Computed values

trigonal WTa6Ti2 (P-3m1) | r2SCAN | volume 17.5 Å³/atom
Ca2La2Mg3 (Cmmm) | r2SCAN | states at the Fermi level 0.66 per eV per atom
Sc2Ni4Ga3 (Cmce) | r2SCAN | permittivity at 633 nm (ε1) -5.0 | permittivity at 633 nm (ε2) 18
Rb2UAs2S6 (C2/m) | r2SCAN+rVV10 | volume 29.4 Å³/atom